Calculated properties

Within PBEsol, HfSn2S2Te3Se [P1] is found to have a density of states within about 0.4 eV of the Fermi level of 0.388 states/eV per atom.

Within PET-MAD-S 1.6 (machine-learned potential), HfTaCN [R-3m] is found to have a formation energy of -1.23 eV/atom.

Mn2ZnC (10-10) [P6_3/mmc] (12.2 Å thick film) was studied in r2SCAN, where its net magnetic moment equals 1.39 μB/atom.

Within r2SCAN, I incorporated on the Se sublattice (3-fold site) in Rh4InSe8 [F-43m] (with 3.12% iodine) is found to have a lattice constant a of 10.62 Å, a mean distance from the doped site to its 3 nearest neighbours of 2.676 Å and a change in volume per atom of 0.533 %.

Within PBEsol, PbClI (100) [P4/nmm] (9.5 Å thick film) is found to have a calculated smallest direct gap of 2.614 eV.

Within LDA, a (110) film of CaYIr (t ≈ 7 Å, outermost Ca atoms replaced with Mg) is found to have a work function of 3.66 eV.

Within r2SCAN+rVV10, NiSn6Bi (110) [C2/m] (3.4 Å thick film) is found to have a density of states within about 0.2 eV of the Fermi level of 0.543 states/eV per atom.

Within PBEsol, the (110) surface of Nb3Ni2 [I4/mmm] (6.8 Å film) is found to have a surface energy of 2.31 J/m2.

Ca2Pt2GaSn3 (010) [Cm] (4.4 Å thick film) was studied in r2SCAN, where its surface energy equals 0.93 J/m2.

Neutral antisite Ga on the As sublattice (site 4 of 6) in In2Ga5As6Sb [Imm2] (28-atom simulation cell) was studied in PBEsol, where its largest spin moment on one atom equals 0.014 μB.

Zr4SnSe5Te5 [P3m1] was studied in rVV10, where its density of states within about 0.4 eV of the Fermi level equals 0.336 states/eV per atom.

Within HSE06, Sc4RuRh2Sn [R-3m] is found to have a density of states within about 0.4 eV of the Fermi level of 0.351 states/eV per atom.

Within r2SCAN, UWC2 [Pnma] is found to have a volume of 12.5 Å³/atom.

Neutral antisite Pd on the Si sublattice in BaPdSnSi2 [I4mm] (25-atom supercell, elemental reference states) was studied in PET-OMat-S (machine-learned potential), where its formation energy equals -0.26 eV.

PtAu3 (11-20) [P-6m2] (8.4 Å thick film) was studied in PBEsol, where its work function equals 5.15 eV.

Within TM, Au incorporated on the Sn sublattice in fluorite-type PtSn2 (site fraction 1/16) (remark: doubtful: it includes the strain energy of another functional's geometry) is found to have a substitution energy of 0.58 eV.

Within LDA, Ru incorporated on the Fe sublattice in Fe2Si3 [P-3m1] (site fraction 1/18) is found to have a density of states within about 0.4 eV of the Fermi level of 0.611 states/eV per atom.

ZrHgS2 [C2/c] was studied in r2SCAN, where its volume equals 27.0 Å³/atom.

Within HSE06, a neutral Ru-on-W antisite (next to 4 Pt, 4 Ru and 4 W) in W3Ru3Pt2 [Pmmm] (32-atom cell) is found to have a density of states within about 0.4 eV of the Fermi level of 0.412 states/eV per atom.

Within optPBE-vdW, MgSc3Ru2 (110) [P4/mmm] (6.8 Å thick film) (remark: doubtful: it includes the strain energy of another functional's geometry) is found to have a surface energy of 1.64 J/m2.

Na2CdSiSe4 (100) [I-4] (6.7 Å thick film) was studied in PBEsol, where its electron affinity equals 3.54 eV.

Ti2Fe2RhPtAl2 [P-4m2] was studied in PBEsol, where its density of states within about 0.4 eV of the Fermi level equals 0.541 states/eV per atom, its spin polarisation near the Fermi level equals 38.63 % and its largest spin moment on one atom equals 0.739 μB.

The (11-20) surface of Cd3ZnS4 [R3m] (8.1 Å film) was studied in PBEsol, where its electron affinity equals 4.23 eV.

Within PBEsol, PdAu2Sn2Sb2 [C2/m] (remark: without LO-TO splitting) is found to have a highest zone-center phonon frequency of 174 cm-1.